Relaxed structures from a DFT study of these cases:
- an O vacancy with added H near the interface of monoclinic HfO2(001) on amorphous SiO2
- an O vacancy near the interface of monoclinic HfO2(001) on amorphous SiO2

They can include metastable forms and reference structures, such as a clean host or a free molecule. Learned potentials proposed many of the starting structures, and made any amorphous part.

A periodic cell (HHf50O177Si39, net moment 1 μB), relaxed in r2SCAN:
267
Lattice="11.4649 0 0 0.1224 11.5557 0 0 0 26.6217" pbc="T T T"
O 0.568 4.077 0.019
O 10.542 1.814 0.081
O 2.894 8.634 0.064
O 7.948 8.889 0.125
O 3.448 11.338 0.111
O 1.179 6.737 0.183
O 6.129 4.173 0.3
O 0.606 9.325 0.496
O 7.433 0.324 0.609
O 9.665 5.294 0.567
O 5.481 7.059 0.722
Hf 5.65 11.458 0.722
H 2.798 2.538 0.901
Hf 3.579 6.786 0.926
Hf 10.01 9.032 0.981
Hf 0.851 2.217 1.195
Hf 7.75 4.515 1.227
Hf 9.127 0.815 1.381
Hf 4.744 3.231 1.44
Hf 0.16 5.583 1.578
Hf 2.43 10.093 1.558
Hf 6.841 8.015 1.679
O 1.244 0.329 1.778
O 8.33 2.717 1.796
O 3.655 4.946 1.803
O 5.879 9.756 1.897
O 10.655 7.367 1.998
O 5.5 1.466 2.386
O 10.15 10.716 2.384
O 0.953 3.78 2.529
O 7.763 6.186 2.455
O 3.31 8.371 2.561
O 10.855 1.768 2.713
O 8.64 8.687 2.725
O 6.33 4.045 2.83
O 1.683 6.295 2.824
O 3.888 10.991 2.763
O 10.366 5.133 3.241
O 8.165 0.578 3.276
O 3.62 2.902 3.318
O 1.262 9.751 3.271
O 5.904 7.598 3.492
Hf 0.231 0.027 3.647
Hf 7.17 2.312 3.695
Hf 2.637 4.649 3.716
Hf 9.521 6.983 3.708
Hf 4.859 9.369 3.748
Hf 3.998 1.07 4.049
Hf 10.891 3.365 4.142
Hf 1.791 7.948 4.131
Hf 8.69 10.322 4.095
Hf 6.339 5.711 4.181
O 1.959 0.807 4.406
O 8.884 3.052 4.501
O 4.345 5.423 4.492
O 6.676 10.044 4.461
O 11.247 7.574 4.566
O 5.895 1.33 5.047
O 10.569 10.568 5.039
O 1.332 3.646 5.106
O 8.245 5.944 5.115
O 3.667 8.265 5.16
O 11.168 1.48 5.33
O 4.393 10.74 5.349
O 6.625 3.795 5.391
O 2.082 6.091 5.421
O 8.97 8.402 5.378
O 3.618 2.028 5.942
O 1.382 8.982 5.925
O 8.301 11.315 5.926
O 10.522 4.39 5.962
O 5.981 6.609 6.062
Hf 1.61 1.746 6.292
Hf 8.506 4.067 6.348
Hf 10.87 8.629 6.348
Hf 6.301 10.973 6.303
Hf 3.949 6.369 6.386
Hf 9.925 0.429 6.709
Hf 5.342 2.761 6.727
Hf 3.126 9.663 6.748
Hf 0.791 5.071 6.793
Hf 7.726 7.36 6.794
O 2.146 11.45 7.04
O 8.988 2.246 7.133
O 4.382 4.542 7.144
O 6.739 9.137 7.109
O 11.333 6.865 7.239
O 10.898 10.288 7.644
O 6.232 1.056 7.666
O 1.673 3.36 7.719
O 8.596 5.663 7.771
O 4.024 7.968 7.773
O 4.798 10.531 7.936
O 0.116 1.301 7.952
O 7.037 3.636 8.001
O 9.37 8.203 8.044
O 2.463 5.928 8.051
O 8.842 0.089 8.523
O 2.024 9.307 8.515
O 4.31 2.447 8.561
O 11.172 4.714 8.63
O 6.686 7.044 8.693
Hf 7.928 1.881 8.909
Hf 5.683 8.815 8.949
Hf 1.102 11.12 8.882
Hf 3.337 4.218 8.986
Hf 10.246 6.521 9.079
Hf 4.72 0.605 9.292
Hf 0.178 2.901 9.38
Hf 7.117 5.214 9.441
Hf 9.394 9.843 9.362
Hf 2.508 7.563 9.463
O 2.721 0.263 9.67
O 7.409 9.54 9.737
O 9.654 2.444 9.874
O 5.11 4.904 9.868
O 0.543 7.108 9.929
O 11.274 10.132 10.207
O 6.608 0.843 10.26
O 2.041 3.18 10.314
O 8.98 5.379 10.403
O 4.444 7.74 10.402
O 7.345 3.297 10.543
O 5.15 10.236 10.52
O 0.475 0.996 10.553
O 2.842 5.605 10.651
O 9.703 7.914 10.746
O 4.333 1.613 11.088
O 2.121 8.842 11.12
O 8.983 10.96 11.146
O 11.268 3.872 11.271
Hf 2.328 1.212 11.539
O 6.73 6.12 11.533
Hf 9.227 3.628 11.597
Hf 4.723 5.924 11.642
Hf 7.073 10.462 11.613
Hf 0.124 8.248 11.724
Hf 6.146 2.197 11.803
Hf 10.768 11.537 11.84
Hf 3.867 9.468 11.908
Hf 1.566 4.594 12.05
Hf 8.422 7.032 12.397
O 7.541 8.765 12.389
O 3.033 11.143 12.361
O 5.02 3.855 12.496
O 1.472 6.876 12.583
O 11.018 9.836 12.718
O 9.653 1.657 12.803
O 7.222 0.667 12.887
O 2.551 2.89 12.861
O 4.016 7.719 13.019
O 7.622 3.073 13.06
O 9.362 4.942 13.094
O 5.465 10.505 13.097
O 0.709 0.663 13.159
O 10.492 7.076 13.206
O 3.3 5.397 13.288
O 4.79 1.595 13.626
Si 4.011 3.102 13.556
Si 2.725 6.888 13.606
Si 8.264 1.704 13.655
O 0.487 4.784 13.679
Si 10.592 5.579 13.959
Si 5.038 0.043 14.254
O 1.605 9.826 14.281
O 8.063 6.922 14.376
Si 0.842 11.296 14.478
O 3.904 3.531 15.066
O 2.297 7.404 15.084
O 3.932 11.038 15.103
O 10.792 11.039 15.056
O 8.217 1.668 15.28
O 6.154 0.229 15.396
O 8.947 9.131 15.516
O 10.376 5.355 15.555
Si 1.603 8.798 15.551
O 1.528 0.414 15.736
Si 8.226 7.68 15.773
O 11.515 8.65 15.96
Si 10.336 9.784 15.99
Si 6.904 1.373 16.239
Si 2.906 11.12 16.332
O 6.012 2.728 16.432
O 6.775 7.863 16.445
Si 4.623 3.579 16.498
O 2.44 9.595 16.704
O 4.808 5.15 16.811
O 9.065 6.945 16.984
Si 10.252 5.857 17.086
O 3.545 2.963 17.519
O 0.191 6.521 17.542
O 10.188 10.332 17.487
O 3.418 0.315 17.603
O 7.214 0.771 17.706
O 4.579 7.691 17.698
Si 6.088 8.306 17.822
O 6.299 9.897 17.916
Si 4.22 6.126 17.97
O 2.641 5.939 18.162
O 9.972 4.732 18.267
Si 3.08 1.699 18.39
O 1.497 1.73 18.686
Si 7.025 11.089 18.735
Si 1.212 6.341 18.774
Si 10.048 10.584 19.06
O 6.671 7.678 19.218
O 4.994 5.646 19.306
O 10.739 0.37 19.426
O 8.459 10.69 19.396
O 1.343 7.716 19.593
O 3.965 1.758 19.726
Si 10.676 4.398 19.725
Si 0.367 1.482 19.825
O 0.625 5.195 19.754
O 10.734 9.367 19.889
O 5.953 11.432 19.89
O 10.987 2.839 19.972
Si 6.154 6.428 20.108
O 7.387 5.448 20.408
O 1.792 10.13 20.401
Si 0.718 8.906 20.458
Si 4.805 0.803 20.716
O 9.781 4.836 21.008
O 1.171 1.015 21.178
O 5.471 6.834 21.534
Si 2.168 11.236 21.532
O 3.774 11.522 21.533
O 5.788 1.706 21.612
Si 8.314 4.988 21.651
O 5.22 4.205 22.026
O 0.547 8.455 22.013
O 7.723 3.57 22.243
Si 6.207 2.997 22.47
Si 5.022 5.706 22.608
O 8.272 6.155 22.806
O 1.656 10.602 22.962
O 3.519 5.818 23.115
Si 0.718 9.3 23.379
O 5.952 5.832 23.93
O 10.743 9.756 23.932
O 5.971 2.517 24.006
Si 7.347 6.6 24.085
O 10.208 0.661 24.304
O 1.567 4.861 24.286
O 7.091 8.176 24.307
O 3.621 1.144 24.422
O 11.244 2.977 24.383
Si 3.122 5.134 24.538
O 8.272 10.433 24.495
O 1.337 8.397 24.571
O 10.579 5.45 24.763
Si 9.813 10.751 24.788
Si 4.65 2.325 24.92
O 3.824 3.704 24.876
Si 0.273 4.37 25.044
Si 11.14 1.604 25.185
Si 2.617 0.222 25.32
Si 7.261 9.453 25.317
O 8.071 6.043 25.44
O 1.223 1.169 25.663
O 3.478 6.1 25.733
O 5.932 10.247 25.737
Si 9.647 6.214 25.824
O 10.127 7.72 26.014
Si 1.386 8.22 26.177
O 5.032 1.857 26.435
O 9.977 10.763 26.406

A periodic cell (HHf50O177Si39, net moment 1 μB), relaxed in r2SCAN:
267
Lattice="11.4649 0 0 0.1224 11.5557 0 0 0 26.6217" pbc="T T T"
O 0.51 4.143 0.009
O 10.265 1.937 0.149
O 7.841 8.882 0.059
O 3.823 11.033 0.068
O 1.204 6.74 0.172
O 6.155 4.233 0.329
O 9.651 5.345 0.513
O 0.622 9.337 0.523
O 5.392 7.145 0.59
O 7.383 0.219 0.656
Hf 3.512 6.714 0.806
H 2.828 2.64 0.893
Hf 0.85 2.164 1.033
Hf 10 9.061 1.008
Hf 5.503 0.019 1.105
Hf 7.796 4.494 1.242
Hf 9.086 0.803 1.407
Hf 4.746 3.304 1.464
Hf 2.47 10.087 1.485
Hf 0.147 5.554 1.568
Hf 6.798 7.956 1.621
O 1.331 0.324 1.732
O 8.259 2.683 1.865
O 3.722 5.01 1.889
O 5.918 9.72 1.914
O 10.651 7.374 1.983
O 7.746 6.185 2.42
O 10.15 10.715 2.403
O 5.519 1.521 2.472
O 0.951 3.788 2.501
O 3.309 8.404 2.505
O 10.877 1.735 2.689
O 8.611 8.686 2.69
O 3.98 11.049 2.723
O 1.676 6.304 2.804
O 6.333 4.05 2.862
O 10.323 5.114 3.199
O 1.308 9.772 3.241
O 8.128 0.562 3.319
O 3.622 2.912 3.327
O 5.863 7.562 3.444
Hf 0.25 0.029 3.618
Hf 2.618 4.658 3.716
Hf 9.517 6.984 3.682
Hf 4.858 9.347 3.74
Hf 7.194 2.34 3.757
Hf 3.976 1.099 4.109
Hf 10.924 3.344 4.098
Hf 1.788 7.961 4.093
Hf 8.687 10.305 4.103
Hf 6.321 5.71 4.187
O 1.966 0.797 4.42
O 8.916 3.049 4.512
O 4.342 5.387 4.535
O 11.242 7.583 4.542
O 6.666 10.018 4.474
O 10.578 10.575 5.027
O 5.887 1.331 5.088
O 1.335 3.633 5.1
O 8.237 5.949 5.098
O 3.66 8.254 5.134
O 11.172 1.484 5.322
O 4.381 10.731 5.341
O 6.649 3.789 5.414
O 2.073 6.089 5.41
O 8.971 8.404 5.363
O 10.537 4.407 5.93
O 1.382 8.984 5.902
O 8.3 11.297 5.938
O 3.611 2.041 5.973
O 5.974 6.63 6.055
Hf 1.593 1.751 6.306
Hf 10.875 8.633 6.334
Hf 6.294 10.971 6.307
Hf 8.537 4.073 6.35
Hf 3.941 6.362 6.386
Hf 9.927 0.427 6.701
Hf 3.119 9.661 6.738
Hf 5.354 2.765 6.754
Hf 0.788 5.075 6.786
Hf 7.726 7.362 6.788
O 2.146 11.45 7.041
O 8.996 2.249 7.136
O 6.742 9.138 7.114
O 4.402 4.551 7.169
O 11.335 6.871 7.23
O 10.902 10.289 7.634
O 6.238 1.054 7.684
O 1.672 3.366 7.721
O 8.601 5.67 7.763
O 4.022 7.975 7.763
O 4.798 10.534 7.932
O 0.118 1.305 7.951
O 7.047 3.636 8.015
O 2.466 5.93 8.048
O 9.371 8.207 8.035
O 8.853 0.094 8.524
O 2.018 9.306 8.505
O 4.316 2.452 8.577
O 11.163 4.715 8.619
O 6.687 7.042 8.689
Hf 7.935 1.881 8.918
Hf 5.686 8.817 8.947
Hf 1.105 11.121 8.881
Hf 3.342 4.224 8.993
Hf 10.246 6.527 9.074
Hf 4.726 0.605 9.301
Hf 0.179 2.908 9.383
Hf 7.119 5.216 9.445
Hf 9.396 9.844 9.359
Hf 2.511 7.567 9.458
O 2.724 0.265 9.67
O 7.41 9.544 9.738
O 9.659 2.447 9.882
O 5.114 4.903 9.882
O 0.546 7.108 9.922
O 11.275 10.134 10.203
O 6.614 0.847 10.271
O 2.042 3.184 10.317
O 8.983 5.382 10.4
O 4.447 7.742 10.397
O 5.153 10.241 10.519
O 0.477 0.999 10.553
O 7.351 3.301 10.555
O 2.846 5.611 10.653
O 9.704 7.92 10.738
O 4.337 1.615 11.095
O 2.126 8.847 11.112
O 8.988 10.964 11.146
O 11.271 3.883 11.268
Hf 2.331 1.217 11.541
O 6.733 6.128 11.538
Hf 9.23 3.635 11.604
Hf 4.726 5.928 11.649
Hf 7.076 10.471 11.614
Hf 0.127 8.254 11.715
Hf 6.149 2.203 11.814
Hf 10.773 11.542 11.842
Hf 3.87 9.473 11.906
Hf 1.573 4.597 12.05
Hf 8.421 7.041 12.405
O 7.545 8.775 12.392
O 3.033 11.145 12.359
O 5.023 3.862 12.512
O 1.474 6.886 12.583
O 11.029 9.84 12.713
O 9.658 1.661 12.807
O 7.228 0.671 12.893
O 2.557 2.895 12.865
O 4.018 7.724 13.017
O 7.628 3.076 13.071
O 9.365 4.952 13.101
O 5.464 10.511 13.101
O 0.717 0.676 13.161
O 10.492 7.087 13.197
O 3.3 5.404 13.295
O 4.798 1.6 13.632
Si 4.013 3.105 13.569
Si 2.725 6.898 13.607
Si 8.27 1.705 13.663
O 0.49 4.79 13.673
Si 10.601 5.595 13.953
Si 5.042 0.047 14.261
O 1.614 9.846 14.286
O 8.052 6.934 14.382
Si 0.849 11.313 14.484
O 10.793 11.051 15.041
O 3.896 3.519 15.084
O 2.3 7.421 15.084
O 3.931 11.058 15.111
O 8.225 1.663 15.287
O 6.161 0.226 15.402
O 8.95 9.131 15.52
O 10.41 5.398 15.551
Si 1.609 8.817 15.553
O 1.527 0.428 15.749
Si 8.218 7.686 15.783
O 11.519 8.67 15.956
Si 10.337 9.799 15.982
Si 6.909 1.37 16.247
Si 2.91 11.138 16.346
O 6.024 2.731 16.43
Si 4.634 3.581 16.508
O 6.776 7.88 16.469
O 2.443 9.611 16.711
O 4.812 5.158 16.804
O 9.044 6.934 16.989
Si 10.256 5.875 17.086
O 10.184 10.367 17.47
O 3.436 0.324 17.618
O 3.581 2.969 17.557
O 0.154 6.59 17.586
O 7.21 0.767 17.715
O 4.572 7.696 17.696
Si 6.083 8.3 17.852
Si 4.197 6.133 17.951
O 6.305 9.888 17.967
O 2.612 5.971 18.098
O 10.006 4.704 18.222
Si 3.122 1.702 18.429
O 1.542 1.735 18.731
Si 1.21 6.361 18.779
Si 7.04 11.092 18.76
Si 10.068 10.591 19.049
O 4.921 5.636 19.308
O 6.625 7.646 19.255
O 10.777 0.36 19.431
O 8.483 10.7 19.404
Si 10.701 4.382 19.686
O 0.652 5.173 19.724
O 1.369 7.7 19.654
O 4.019 1.758 19.761
O 10.754 9.352 19.841
Si 0.394 1.477 19.85
O 5.992 11.443 19.933
O 11 2.829 19.971
Si 6.099 6.377 20.12
O 7.332 5.378 20.363
O 1.793 10.134 20.44
Si 0.717 8.913 20.472
Si 4.831 0.793 20.77
O 9.779 4.859 20.93
O 1.178 1.014 21.214
Si 8.312 4.943 21.574
O 5.421 6.749 21.562
Si 2.173 11.236 21.579
O 3.783 11.507 21.552
O 5.796 1.641 21.738
O 0.481 8.506 22.028
O 5.311 4.135 22.086
O 7.807 3.503 22.179
Si 6.314 2.942 22.533
Si 5.021 5.618 22.659
O 8.246 6.118 22.716
O 1.692 10.601 23.014
O 3.518 5.618 23.184
Si 0.676 9.359 23.387
O 10.721 9.874 23.933
O 5.954 5.837 23.965
Si 7.367 6.584 24.005
O 6.209 2.544 24.11
O 1.548 4.514 24.22
O 7.118 8.174 24.17
O 4.358 0.65 24.395
O 10.028 0.768 24.35
O 10.773 3.175 24.458
Si 3.103 4.761 24.511
O 8.235 10.462 24.498
O 1.245 8.409 24.566
O 3.799 3.292 24.652
O 10.751 5.703 24.757
Si 9.771 10.829 24.809
Si 4.865 2.115 24.933
Si 0.192 4.397 25.029
Si 4.315 10.755 25.124
Si 10.9 1.778 25.243
Si 7.267 9.399 25.223
O 8.134 6.092 25.346
O 5.835 10.16 25.5
O 0.952 1.498 25.716
O 3.441 5.613 25.815
Si 9.681 6.302 25.791
O 10.103 7.822 26.024
Si 1.329 8.224 26.16
O 9.937 10.782 26.43
O 5.086 1.854 26.533
O 2.881 8.59 26.577

A periodic cell (HHf50O177Si39, charge -1), relaxed in r2SCAN:
267
Lattice="11.4649 0 0 0.1224 11.5557 0 0 0 26.6217" pbc="T T T"
O 0.537 4.118 0.006
O 2.907 8.62 0.034
O 10.478 1.853 0.093
O 7.951 8.903 0.119
O 1.192 6.744 0.181
O 3.551 11.386 0.221
O 6.125 4.21 0.311
O 0.612 9.296 0.517
O 7.453 0.356 0.576
O 9.647 5.312 0.55
O 5.475 7.092 0.682
Hf 5.65 11.472 0.691
H 2.817 2.6 0.903
Hf 3.577 6.782 0.895
Hf 10.018 9.041 0.983
Hf 0.867 2.206 1.141
Hf 7.751 4.52 1.23
Hf 9.129 0.826 1.37
Hf 4.738 3.231 1.429
Hf 2.445 10.111 1.508
Hf 0.158 5.583 1.558
Hf 6.828 8.034 1.659
O 1.238 0.325 1.772
O 8.313 2.722 1.817
O 3.669 4.965 1.823
O 5.87 9.774 1.897
O 10.643 7.363 1.997
O 5.493 1.468 2.391
O 7.751 6.198 2.447
O 10.142 10.718 2.391
O 0.951 3.792 2.51
O 3.304 8.371 2.541
O 10.857 1.768 2.708
O 8.629 8.69 2.723
O 6.325 4.051 2.837
O 1.665 6.299 2.824
O 3.853 10.973 2.825
O 10.344 5.125 3.225
O 8.149 0.574 3.277
O 3.61 2.9 3.316
O 1.26 9.756 3.263
O 5.884 7.592 3.47
Hf 0.229 0.023 3.626
Hf 7.159 2.309 3.683
Hf 2.626 4.649 3.695
Hf 9.511 6.978 3.69
Hf 4.842 9.369 3.74
Hf 3.989 1.068 4.042
Hf 10.889 3.359 4.11
Hf 1.78 7.96 4.099
Hf 8.681 10.324 4.082
Hf 6.325 5.716 4.163
O 1.948 0.813 4.41
O 8.878 3.046 4.5
O 4.335 5.416 4.498
O 6.668 10.035 4.464
O 11.236 7.575 4.558
O 10.56 10.562 5.037
O 5.884 1.323 5.052
O 1.318 3.639 5.097
O 8.229 5.939 5.107
O 3.651 8.259 5.151
O 11.154 1.478 5.328
O 6.614 3.789 5.391
O 2.069 6.084 5.417
O 8.959 8.395 5.376
O 4.389 10.731 5.368
O 3.607 2.028 5.944
O 10.512 4.394 5.948
O 1.372 8.981 5.919
O 8.293 11.314 5.924
O 5.968 6.617 6.054
Hf 1.598 1.745 6.276
Hf 8.501 4.061 6.327
Hf 10.862 8.627 6.33
Hf 6.294 10.968 6.294
Hf 3.935 6.365 6.37
Hf 9.918 0.424 6.692
Hf 5.333 2.756 6.714
Hf 3.114 9.659 6.734
Hf 0.779 5.068 6.771
Hf 7.716 7.355 6.778
O 2.135 11.446 7.04
O 8.98 2.243 7.131
O 4.374 4.54 7.143
O 6.732 9.134 7.112
O 11.32 6.861 7.232
O 10.887 10.286 7.639
O 6.223 1.055 7.666
O 1.662 3.362 7.713
O 8.585 5.661 7.763
O 4.012 7.967 7.767
O 0.106 1.299 7.949
O 4.79 10.526 7.941
O 7.028 3.633 7.995
O 2.452 5.928 8.044
O 9.36 8.199 8.041
O 8.83 0.084 8.517
O 2.011 9.302 8.511
O 4.299 2.442 8.56
O 11.157 4.709 8.622
O 6.672 7.036 8.687
Hf 7.917 1.875 8.894
Hf 5.673 8.81 8.937
Hf 1.091 11.115 8.868
Hf 3.324 4.213 8.97
Hf 10.235 6.516 9.062
Hf 4.711 0.6 9.281
Hf 9.383 9.84 9.347
Hf 0.169 2.898 9.365
Hf 7.106 5.207 9.421
Hf 2.495 7.558 9.446
O 2.711 0.253 9.668
O 7.399 9.53 9.735
O 9.644 2.436 9.868
O 5.098 4.9 9.859
O 0.531 7.106 9.92
O 11.26 10.124 10.201
O 6.597 0.833 10.254
O 2.029 3.171 10.308
O 8.964 5.373 10.395
O 4.428 7.731 10.396
O 0.464 0.989 10.546
O 7.333 3.289 10.533
O 5.14 10.226 10.517
O 2.827 5.596 10.64
O 9.691 7.904 10.743
O 4.322 1.603 11.085
O 2.107 8.84 11.113
O 8.97 10.954 11.139
O 11.256 3.87 11.262
Hf 2.317 1.204 11.527
O 6.716 6.117 11.526
Hf 9.215 3.622 11.579
Hf 4.711 5.92 11.623
Hf 7.062 10.451 11.604
Hf 0.111 8.244 11.712
Hf 6.137 2.188 11.789
Hf 10.755 11.53 11.826
Hf 3.85 9.463 11.897
Hf 1.556 4.586 12.034
Hf 8.411 7.021 12.379
O 7.535 8.757 12.387
O 3.022 11.14 12.364
O 5.008 3.845 12.479
O 1.458 6.872 12.571
O 11.006 9.831 12.712
O 9.643 1.65 12.794
O 7.21 0.66 12.879
O 2.539 2.883 12.854
O 7.61 3.066 13.05
O 4 7.722 13.015
O 9.353 4.933 13.079
O 5.454 10.495 13.09
O 0.692 0.652 13.153
O 10.479 7.07 13.204
O 3.29 5.394 13.27
Si 4.002 3.094 13.539
O 4.775 1.586 13.622
Si 8.253 1.697 13.641
Si 2.712 6.883 13.591
O 0.48 4.78 13.67
Si 10.581 5.569 13.945
Si 5.023 0.032 14.243
O 1.59 9.809 14.27
O 8.036 6.898 14.36
Si 0.823 11.277 14.465
O 3.911 3.544 15.043
O 2.283 7.387 15.074
O 3.922 11.02 15.097
O 10.777 11.021 15.053
O 8.206 1.66 15.267
O 6.141 0.218 15.384
O 10.351 5.331 15.538
Si 1.587 8.78 15.538
O 8.93 9.106 15.483
O 1.513 0.396 15.72
Si 8.204 7.66 15.752
O 11.498 8.628 15.944
Si 10.315 9.758 15.973
Si 6.894 1.361 16.224
Si 2.889 11.102 16.32
O 6.001 2.716 16.424
O 6.757 7.849 16.433
Si 4.615 3.571 16.481
O 2.421 9.578 16.692
O 4.802 5.137 16.812
O 9.046 6.93 16.964
Si 10.228 5.836 17.067
O 3.521 2.946 17.477
O 0.171 6.492 17.519
O 10.145 10.285 17.472
O 3.397 0.299 17.592
O 7.212 0.753 17.685
O 4.561 7.676 17.688
Si 6.072 8.287 17.813
O 6.287 9.878 17.906
Si 4.198 6.112 17.965
O 2.619 5.92 18.142
O 9.939 4.715 18.247
Si 3.053 1.692 18.362
O 1.467 1.733 18.636
Si 7.011 11.078 18.719
Si 1.186 6.315 18.757
Si 10.026 10.556 19.045
O 6.65 7.653 19.207
O 4.96 5.635 19.306
O 10.721 0.349 19.372
O 8.438 10.675 19.388
O 1.309 7.688 19.572
O 3.939 1.766 19.694
Si 10.643 4.374 19.706
O 0.597 5.163 19.728
Si 0.344 1.464 19.781
O 10.951 2.813 19.936
O 10.709 9.345 19.879
O 5.933 11.44 19.857
Si 6.127 6.409 20.107
O 1.771 10.106 20.328
O 7.357 5.423 20.396
Si 0.698 8.883 20.445
Si 4.779 0.807 20.685
O 9.749 4.81 20.987
O 1.159 0.995 21.116
O 5.447 6.829 21.527
Si 2.147 11.207 21.472
O 3.752 11.503 21.471
O 5.759 1.717 21.572
Si 8.286 4.966 21.644
O 5.216 4.211 22.038
O 0.533 8.426 21.993
O 7.699 3.551 22.242
Si 6.179 2.98 22.476
Si 5.005 5.71 22.62
O 8.249 6.147 22.78
O 1.628 10.561 22.865
O 3.5 5.806 23.118
Si 0.723 9.283 23.366
O 5.938 5.873 23.931
O 10.746 9.739 23.918
O 5.932 2.466 23.99
Si 7.345 6.624 24.067
O 10.284 0.655 24.318
O 1.54 4.828 24.255
O 7.125 8.206 24.276
O 11.125 3.026 24.386
O 3.623 1.026 24.479
Si 3.097 5.075 24.522
O 1.312 8.337 24.544
O 8.31 10.461 24.5
O 10.582 5.514 24.744
O 3.789 3.638 24.808
Si 9.861 10.759 24.793
Si 4.6 2.245 24.908
Si 0.235 4.391 25.029
Si 11.152 1.655 25.215
Si 7.29 9.476 25.302
Si 2.706 11.554 25.336
O 8.066 6.068 25.418
O 3.471 6.01 25.739
O 5.954 10.257 25.714
O 1.224 1.377 25.754
Si 9.637 6.242 25.814
O 10.119 7.743 26.017
Si 1.391 8.227 26.155
O 5.059 1.888 26.436
O 10.005 10.762 26.414
